Compound & Case & Method & Remark & Result \\
\hline
the reaction MoCp(NO)* → Mo(NO)* + (Cp)* on Mo(111) & - & harmonic transition-state theory on optB88-vdW//rev-vdW-DF2 & the same calculation in rev-vdW-DF2 missed its lab check on barriers; a reactant or product has no intact minimum & log10 of the backward rate constant in s⁻¹ (300 °C, per site at unit coverages) 7.9 \\
N adatom on a freestanding h-BN monolayer & - & r2SCAN+rVV10+SOC & such values missed their lab check & transition level above valence band (+1/0) -0.18 eV; transition level relative to the vacuum level (+1/0) -6.22 eV; transition level above valence band (0/-1) 2.00 eV; transition level relative to the vacuum level (0/-1) -4.05 eV \\
chlorinated monoclinic HfO2(-111), with 2.3 terminal Cl and 6.9 bridging Cl per nm² & one impact of a neutral 25 eV Ar atom, θ = 0° from the surface normal, impact parameter b = 0.48 Å (Cl, height 1.1 Å) and 1.72 Å (Hf, depth 0.6 Å), T$_{slab}$ = 0 K, depth = 0 at the topmost host atom, negative above & r2SCAN molecular dynamics & one trajectory, not a mean & kinetic energy of the slab (at 50 fs) 16.15 eV; kinetic energy of the slab (at 92.8 fs) 8.21 eV; kinetic energy of the slab (at 175.4 fs) 9.31 eV; kinetic energy of the slab (at 250.4 fs) 8.69 eV; kinetic energy of the slab (at 303.7 fs) 8.40 eV; kinetic energy of the slab (at 348.7 fs) 8.74 eV \\
Ge (Fd-3m) with Ga on 0.463% of the Ge sites (2.0×10²⁰ cm⁻³) & periodic array of neutral dopants, at the undoped r2SCAN lattice, no spin-orbit coupling, conduction band edge taken at L & TASK on r2SCAN geometries & not checked against measurements & shift of the valence band edge on doping (aligned at the host's cores) 0.033 eV; spectral weight kept by the valence band edge 99 %; share of the valence band edge on Ga 0.8 %; shift of the conduction band edge on doping (aligned at the host's cores) 0.021 eV; spectral weight kept by the conduction band edge 99 %; share of the conduction band edge on Ga 0.3 % \\
α-cristobalite SiO$_{2}$(101) surface with 4.9 single silanol groups per nm² & Cl atom (in BCl2; bonded to B; one of 2 alike) of the adsorbed product of the step O-H* + BCl3 → O-BCl2* + HCl, coverage 0.61 × 10¹⁴ cm⁻² & r2SCAN on r2SCAN+rVV10 geometries & the product may have lower forms & Bader charge of Cl (ground state) -0.70 e; Bader charge of Cl (with the core hole, counting its charge) 0.06 e; adsorbate's gain of Bader electrons with the core hole (which overstates the charge transfer) 0.14; range of the initial-state Cl 2p3/2 shifts over the like atoms (highest less lowest) 0.14 eV \\
Co(PF$_{3}$)$_{2}$(a) → Co(PF$_{3}$)(a) + PF$_{3}$(a), CoSi(100), Co/Si termination & - & harmonic transition-state theory on optB88-vdW//rev-vdW-DF2 & the same calculation in rev-vdW-DF2 missed its lab check on barriers; no saddle, as the path falls straight to the products & log10 of the backward rate constant in s⁻¹ (300 °C, per site at unit coverages) 12.0 \\
F on O's site in amorphous In-Ga-Zn oxide (In:Ga:Zn = 2:3:1) & charge +1, as a fluoride ion, with F bonded to Ga at 1.88 Å, In at 2.14 Å, In at 2.59 Å & DFT (r2SCAN) & a learned potential made the glass & highest harmonic wavenumber of the defect's atoms, with the host held 535 cm-1; Bader charge of that F -0.80 e \\
gas-phase reaction Pb(OH)2 → Pb(OH) + OH & - & ωB97M(2)//PBE0-D3(BJ) & not checked against measurements & bond dissociation enthalpy at 298 K 334.3 kJ/mol \\
the aqueous cleavage of the Ge-Ge bond of GeH2(GeH3)-GeH3 (a cluster model of germanium) by F⁻ with NH4⁺ & 3 further explicit waters, etchant at 1 mol/L, its parts already together, direct path with no adduct & ωB97M-V/SMD//B3LYP-D4 & this method missed its lab check & electronic energy of the reactant complex relative to the separated reactants -29.7 kJ/mol; electronic energy of the first intermediate relative to the separated reactants (with the bond broken and a new group on the center) 82.8 kJ/mol; electronic energy of the second intermediate relative to the separated reactants (with the bond broken and a new group on the center) 82.8 kJ/mol; electronic energy of the third transition state relative to the separated reactants (H transfer) 111.4 kJ/mol; electronic energy of the product complex relative to the separated reactants 15.8 kJ/mol \\
B-Ta$_{2}$O$_{5}$ & substitutional Re impurity at the Ta site (ReTa) & hybrid DFT (HSE06) & - & zero phonon line (hole capture at charge +1) 2.44 eV; relaxation energy (hole capture at charge +1) 1.06 eV; mean phonon energy (hole capture at charge +1) 80 meV; lower bound on the Huang Rhys factor (hole capture at charge +1) 13.3; classical barrier to nonradiative capture (hole capture at charge +1) 0.44 eV; emission peak if radiative (hole capture at charge +1) 1.37 eV \\
tetragonal (P42/nmc) HfO2 with Al on 12.5% of the cation sites and compensating vacancies on 3.12% of the O sites, with the dopants filling adjacent cation planes in turn, normal to the polar phase's a axis & stress-free, Hf28Al4O62 cell & r2SCAN+rVV10 & not checked against measurements; the tetragonal cell is distorted, and is tetragonal only on average & shortest edge of the pseudocubic cell 5.010 Å; middle edge of the pseudocubic cell 5.055 Å; longest edge of the pseudocubic cell 5.131 Å \\
clean Si(001) 2×1 & reaction GeH2(g) → GeH2* (addition to dangling bonds; the Ge atom bridges the two sites) at neighbouring atoms of two dimers in one row (bare Ge and bare Ge), 2.36 nm² supercell & r2SCAN+rVV10 & not checked against measurements; a state with two lone dangling bonds may have a lower, spin-polarized form & reaction energy (from the separated reactants to the product) -2.72 eV \\
amorphous In-Ga-Zn oxide (In:Ga:Zn = 4:2:3) & O atom (neighbours Ga at 1.81 Å (which has 4 O), Ga at 1.87 Å (4 O), Ga at 1.91 Å (4 O); 2.42 Å from the defect) at an O vacancy (charge +2; the missing O was bonded to 2 In and 2 Ga; nearest metals Ga at 2.3 Å, In at 2.3 Å, Ga at 2.6 Å, In at 2.6 Å and In at 3.4 Å), 1 eV broadening, energy scale calibrated to ZnO's measured peak & r2SCAN with a full core hole & not checked against measurements; a learned potential made the glass & peak cross-section of the O K-edge absorption (1st of 3 peaks) 1.32 Mb; peak cross-section of the O K-edge absorption (2nd of 3 peaks) 1.10 Mb; peak cross-section of the O K-edge absorption (3rd of 3 peaks) 0.35 Mb \\
F-adsorbed monolayer MoS$_{2}$ at a coverage of 2.9 F nm⁻² & 1.40 nm² supercell & rev-vdW-DF2//r2SCAN+rVV10 & a rebuilt layer, which a real surface needn't reach; its electronic state is in doubt & shift of the vacuum level from the unmodified surface (against the potential deep in the slab) 0.19 eV \\
the gas-phase oxidative addition Ir(acac)(CO)2 + H2 → IrH2(acac)(CO)2 & acac: acetylacetonate & ωB97X-D3(BJ) & - & Hirshfeld charge on the Ir in the first reactant 0.09 e; H-H distance (reacting bond in the second reactant) 0.76 Å; H-H Mayer bond order (reacting bond in the second reactant) 1.00 \\
the gas-phase dissociative electron attachment e⁻ + GaF2Br → GaFBr + F⁻ & - & r2SCAN-D4//ωB97X-D3(BJ) & not checked against measurements & thermochemical threshold energy at 0 K 1.76 eV \\